Compound & Symmetry & System & Method & Remark & Result \\
\hline
TaCu3Te3Se & #160 & conduction-band electrons & r2SCAN + SOC & The undoped crystal's own electrons and holes change the coefficient by 10 μV/K or more up to 10¹⁸ per cm³ at 900 K, and the second set's often at heavier doping and lower temperature too. Those values hang on the gap, and on giving electrons and holes the same relaxation time. r2SCAN usually makes a gap too narrow. HSE06 gives these bands a gap of 1.60 eV & thermoelectric power (TEP) at 900 K with doping of 1e+18 per cubic centimetre -690 μV/K; thermoelectric power (TEP) at 900 K with doping of 1e+19 per cubic centimetre -538 μV/K; thermoelectric power (TEP) at 900 K with doping of 1e+20 per cubic centimetre -340 μV/K; thermoelectric power (TEP) at 900 K with doping of 1e+21 per cubic centimetre -147 μV/K \\
MgCd2O3 & Cmc21 & electrons & HSE06 + SOC & - & thermoelectric power (TEP) at 900 K with doping of 1e+18 per cubic centimetre -473 μV/K; thermoelectric power (TEP) at 900 K with doping of 1e+19 per cubic centimetre -279 μV/K; thermoelectric power (TEP) at 900 K with doping of 1e+20 per cubic centimetre -112 μV/K \\
Ba2GeO2S2 & #11 & valence-band holes & HSE06 + SOC & - & thermoelectric power (TEP) at 900 K with doping of 1e+18 per cubic centimetre 714 μV/K; thermoelectric power (TEP) at 900 K with doping of 1e+19 per cubic centimetre 516 μV/K; thermoelectric power (TEP) at 900 K with doping of 1e+20 per cubic centimetre 317 μV/K; thermoelectric power (TEP) at 900 K with doping of 1e+21 per cubic centimetre 120 μV/K \\
Ca5Ge3 & #140 & valence-band holes & r2SCAN + SOC & The undoped crystal's own electrons and holes change the coefficient by 10 μV/K or more up to 10²¹ per cm³ at 300 K, up to 10²¹ at 600 K and up to 10²¹ at 900 K, and the second set's often at heavier doping and lower temperature too. Those values, of which some even have their sign reversed, hang on the overlap, and on giving electrons and holes the same relaxation time. r2SCAN can close a real gap. HSE06 gives these bands no gap & thermoelectric power (TEP) at 900 K with doping of 1e+18 per cubic centimetre -45 μV/K; thermoelectric power (TEP) at 900 K with doping of 1e+19 per cubic centimetre -45 μV/K; thermoelectric power (TEP) at 900 K with doping of 1e+20 per cubic centimetre -40 μV/K; thermoelectric power (TEP) at 900 K with doping of 1e+21 per cubic centimetre 12 μV/K \\
GaAl2P3O12 & #5 & conduction-band electrons & r2SCAN + SOC & - & thermoelectric power (TEP) at 900 K with doping of 1e+18 per cubic centimetre -570 μV/K; thermoelectric power (TEP) at 900 K with doping of 1e+19 per cubic centimetre -373 μV/K; thermoelectric power (TEP) at 900 K with doping of 1e+20 per cubic centimetre -184 μV/K \\
Al4CdO7 & #15 & conduction-band electrons & HSE06 + SOC & - & thermoelectric power (TEP) at 900 K with doping of 1e+18 per cubic centimetre -525 μV/K; thermoelectric power (TEP) at 900 K with doping of 1e+19 per cubic centimetre -329 μV/K; thermoelectric power (TEP) at 900 K with doping of 1e+20 per cubic centimetre -148 μV/K \\
FeMg2BaH8 & #164 & conduction-band electrons & HSE06 + SOC & - & thermoelectric power (TEP) at 900 K with doping of 1e+18 per cubic centimetre -702 μV/K; thermoelectric power (TEP) at 900 K with doping of 1e+19 per cubic centimetre -504 μV/K; thermoelectric power (TEP) at 900 K with doping of 1e+20 per cubic centimetre -308 μV/K; thermoelectric power (TEP) at 900 K with doping of 1e+21 per cubic centimetre -128 μV/K \\
ZnH4C4O4 & #15 & valence-band holes & r2SCAN + SOC & The holes are so heavy that they may hop rather than move in bands, which the calculation assumes & thermoelectric power (TEP) at 900 K with doping of 1e+18 per cubic centimetre 907 μV/K; thermoelectric power (TEP) at 900 K with doping of 1e+19 per cubic centimetre 709 μV/K; thermoelectric power (TEP) at 900 K with doping of 1e+20 per cubic centimetre 510 μV/K; thermoelectric power (TEP) at 900 K with doping of 1e+21 per cubic centimetre 312 μV/K \\
WMg3O6 & #14 & conduction-band electrons & r2SCAN + SOC & - & thermoelectric power (TEP) at 900 K with doping of 1e+18 per cubic centimetre -786 μV/K; thermoelectric power (TEP) at 900 K with doping of 1e+19 per cubic centimetre -588 μV/K; thermoelectric power (TEP) at 900 K with doping of 1e+20 per cubic centimetre -390 μV/K; thermoelectric power (TEP) at 900 K with doping of 1e+21 per cubic centimetre -195 μV/K \\
orthorhombic Ba2SiO4 & Pnma & electrons & r2SCAN + SOC & - & thermoelectric power (TEP) at 900 K with doping of 1e+18 per cubic centimetre -638 μV/K; thermoelectric power (TEP) at 900 K with doping of 1e+19 per cubic centimetre -441 μV/K; thermoelectric power (TEP) at 900 K with doping of 1e+20 per cubic centimetre -257 μV/K; thermoelectric power (TEP) at 900 K with doping of 1e+21 per cubic centimetre -140 μV/K \\
NH4LiBeF4 & #33 & valence-band holes & r2SCAN + SOC & The holes are so heavy that they may hop rather than move in bands, which the calculation assumes & thermoelectric power (TEP) at 900 K with doping of 1e+18 per cubic centimetre 866 μV/K; thermoelectric power (TEP) at 900 K with doping of 1e+19 per cubic centimetre 668 μV/K; thermoelectric power (TEP) at 900 K with doping of 1e+20 per cubic centimetre 470 μV/K; thermoelectric power (TEP) at 900 K with doping of 1e+21 per cubic centimetre 270 μV/K \\
Sr2FeH6 & Fm-3m & holes & r2SCAN + SOC & The undoped crystal's own electrons and holes change the coefficient by 10 μV/K or more up to 10¹⁸ per cm³ at 900 K, and the second set's often at heavier doping and lower temperature too. Those values hang on the gap, and on giving electrons and holes the same relaxation time. r2SCAN usually makes a gap too narrow. HSE06 gives these bands a gap of 3.68 eV; The holes are so heavy that they may hop rather than move in bands, which the calculation assumes & thermoelectric power (TEP) at 900 K with doping of 1e+18 per cubic centimetre 942 μV/K; thermoelectric power (TEP) at 900 K with doping of 1e+19 per cubic centimetre 789 μV/K; thermoelectric power (TEP) at 900 K with doping of 1e+20 per cubic centimetre 590 μV/K; thermoelectric power (TEP) at 900 K with doping of 1e+21 per cubic centimetre 392 μV/K \\
LiY(CN2)2 & Pbcn & holes & HSE06 + SOC & - & thermoelectric power (TEP) at 900 K with doping of 1e+18 per cubic centimetre 786 μV/K; thermoelectric power (TEP) at 900 K with doping of 1e+19 per cubic centimetre 588 μV/K; thermoelectric power (TEP) at 900 K with doping of 1e+20 per cubic centimetre 391 μV/K; thermoelectric power (TEP) at 900 K with doping of 1e+21 per cubic centimetre 203 μV/K \\
NbYSrBaO6 & #2 & conduction-band electrons & r2SCAN + SOC & - & thermoelectric power (TEP) at 900 K with doping of 1e+18 per cubic centimetre -770 μV/K; thermoelectric power (TEP) at 900 K with doping of 1e+19 per cubic centimetre -571 μV/K; thermoelectric power (TEP) at 900 K with doping of 1e+20 per cubic centimetre -374 μV/K; thermoelectric power (TEP) at 900 K with doping of 1e+21 per cubic centimetre -183 μV/K \\
Ir2TaScSb2 & #31 & conduction-band electrons & r2SCAN + SOC & The undoped crystal's own electrons and holes change the coefficient by 10 μV/K or more up to 10¹⁹ per cm³ at 900 K, and the second set's often at heavier doping and lower temperature too. Those values hang on the gap, and on giving electrons and holes the same relaxation time. HSE06 gives these bands a gap of 1.12 eV & thermoelectric power (TEP) at 900 K with doping of 1e+18 per cubic centimetre -246 μV/K; thermoelectric power (TEP) at 900 K with doping of 1e+19 per cubic centimetre -406 μV/K; thermoelectric power (TEP) at 900 K with doping of 1e+20 per cubic centimetre -235 μV/K; thermoelectric power (TEP) at 900 K with doping of 1e+21 per cubic centimetre -92 μV/K \\
CaAsO3 & P-1 & electrons & r2SCAN + SOC & - & thermoelectric power (TEP) at 900 K with doping of 1e+18 per cubic centimetre -777 μV/K; thermoelectric power (TEP) at 900 K with doping of 1e+19 per cubic centimetre -579 μV/K; thermoelectric power (TEP) at 900 K with doping of 1e+20 per cubic centimetre -381 μV/K; thermoelectric power (TEP) at 900 K with doping of 1e+21 per cubic centimetre -188 μV/K \\
AgZnPS4 & I-4 & holes & HSE06 + SOC & - & thermoelectric power (TEP) at 900 K with doping of 1e+18 per cubic centimetre 773 μV/K; thermoelectric power (TEP) at 900 K with doping of 1e+19 per cubic centimetre 575 μV/K; thermoelectric power (TEP) at 900 K with doping of 1e+20 per cubic centimetre 378 μV/K; thermoelectric power (TEP) at 900 K with doping of 1e+21 per cubic centimetre 194 μV/K \\
NbSe2Cl2 & #2 & conduction-band electrons & HSE06 + SOC & - & thermoelectric power (TEP) at 900 K with doping of 1e+18 per cubic centimetre -751 μV/K; thermoelectric power (TEP) at 900 K with doping of 1e+19 per cubic centimetre -552 μV/K; thermoelectric power (TEP) at 900 K with doping of 1e+20 per cubic centimetre -354 μV/K; thermoelectric power (TEP) at 900 K with doping of 1e+21 per cubic centimetre -152 μV/K \\
Y2Se3 & Fddd & electrons & HSE06 + SOC & - & thermoelectric power (TEP) at 900 K with doping of 1e+18 per cubic centimetre -635 μV/K; thermoelectric power (TEP) at 900 K with doping of 1e+19 per cubic centimetre -437 μV/K; thermoelectric power (TEP) at 900 K with doping of 1e+20 per cubic centimetre -244 μV/K; thermoelectric power (TEP) at 900 K with doping of 1e+21 per cubic centimetre -82 μV/K \\
TiZnN2 & #122 & conduction-band electrons & r2SCAN + SOC & - & thermoelectric power (TEP) at 900 K with doping of 1e+18 per cubic centimetre -599 μV/K; thermoelectric power (TEP) at 900 K with doping of 1e+19 per cubic centimetre -401 μV/K; thermoelectric power (TEP) at 900 K with doping of 1e+20 per cubic centimetre -211 μV/K; thermoelectric power (TEP) at 900 K with doping of 1e+21 per cubic centimetre -69 μV/K \\
AuNaTe & #194 & valence-band holes & r2SCAN + SOC & The undoped crystal's own electrons and holes change the coefficient by 10 μV/K or more up to 10²⁰ per cm³ at 300 K, up to 10²⁰ at 600 K and up to 10²⁰ at 900 K, and the second set's often at heavier doping and lower temperature too. Those values, of which some even have their sign reversed, hang on the overlap, and on giving electrons and holes the same relaxation time. r2SCAN can close a real gap & thermoelectric power (TEP) at 900 K with doping of 1e+18 per cubic centimetre -44 μV/K; thermoelectric power (TEP) at 900 K with doping of 1e+19 per cubic centimetre -39 μV/K; thermoelectric power (TEP) at 900 K with doping of 1e+20 per cubic centimetre 16 μV/K; thermoelectric power (TEP) at 900 K with doping of 1e+21 per cubic centimetre 79 μV/K \\
MoO3 & #63 & valence-band holes & r2SCAN + SOC & - & thermoelectric power (TEP) at 900 K with doping of 1e+18 per cubic centimetre 823 μV/K; thermoelectric power (TEP) at 900 K with doping of 1e+19 per cubic centimetre 625 μV/K; thermoelectric power (TEP) at 900 K with doping of 1e+20 per cubic centimetre 426 μV/K; thermoelectric power (TEP) at 900 K with doping of 1e+21 per cubic centimetre 228 μV/K \\
SrBi2O6 & P-31m & electrons & HSE06 + SOC & - & thermoelectric power (TEP) at 900 K with doping of 1e+18 per cubic centimetre -528 μV/K; thermoelectric power (TEP) at 900 K with doping of 1e+19 per cubic centimetre -332 μV/K; thermoelectric power (TEP) at 900 K with doping of 1e+20 per cubic centimetre -152 μV/K \\
BaH2SiP4O14 & #2 & conduction-band electrons & HSE06 + SOC & - & thermoelectric power (TEP) at 900 K with doping of 1e+18 per cubic centimetre -557 μV/K; thermoelectric power (TEP) at 900 K with doping of 1e+19 per cubic centimetre -360 μV/K; thermoelectric power (TEP) at 900 K with doping of 1e+20 per cubic centimetre -174 μV/K \\